DFT results

Within r2SCAN, KGa(SeO₄)₂ (C2/m) is found to have a modulus of the gallium nuclear quadrupole coupling e²Qq/h of 6.71 MHz, a frequency of the uppermost Ga NQR line of 3.74 MHz, a zz component of the Se electric-field-gradient tensor in its principal axis system of -6.18 ×10²¹ V/m² and an asymmetry parameter of the electric field gradient at Se of 0.31.